Simulation summary

Crystal	Symmetry	System	Method	Remark	E_surf [J m⁻²]	measured
triclinic B2 F10 O24 P8 Zr3(001)	P-1	-	r2SCAN+rVV10	-	0.21	-
Na3BP2O8	C2/c	(10-1) surface	DFT-r2SCAN	-	0.61	-
rhombohedral Co3 Ge1 Mn2(0001)	R-3m	-	DFT-r2SCAN	-	1.75	-
tetragonal Fe4 Nb4 Si4 Ta1(121)	I4/m	-	DFT-r2SCAN	-	2.47	-
Cs4(CN)Br3	Aem2	(311) surface	DFT-r2SCAN	-	0.16	-
orthorhombic Fe6 In4 Mn1 O18 Ti1(001)	P2_12_12	-	r2SCAN+U	-	1.28	-
tetragonal Al1 B1 Cu1 N4 P1(112)	I-4	-	DFT-r2SCAN	may be polar	2.13	-
tetragonal Al4 Cu1 Ge1 Mn4(130)	P4/m	-	DFT-r2SCAN	-	1.46	-
wurtzite cadmium monoxide(20-21)	-	-	DFT-r2SCAN	may be polar	1.08	CdO (Fm-3m): mean surface energy 0.5 J/m² (rough surface enthalpy from heat of dissolution of powder, heat of solution calorimetry)
orthorhombic monostrontium ruthenate(100)	Pnma	-	DFT-r2SCAN	-	1.34	-
hexagonal Co1 Ir3 La1 Ni1(21-32)	P-6m2	-	DFT-r2SCAN	-	2.13	-
monoclinic ordered AgAlTe1.5S0.5(110)	C2	-	r2SCAN+rVV10	-	0.45	-
orthorhombic Co1 Ge1 Mn6(122)	Amm2	-	DFT-r2SCAN	-	1.54	-
monoclinic Ga1 Hf3 Si1 Ta1(130)	C2	-	DFT-r2SCAN	-	2.33	-
hexagonal B1 Mn3 Rh3 Si2(10-11)	P-62m	-	DFT-r2SCAN	-	2.01	-
tetragonal magnesium gallium sulfide(100)	I-4	-	DFT-r2SCAN	-	0.65	-